compound  symmetry  theory  bulk modulus [GPa]
HfTi3N5  C2/m  r²SCAN  260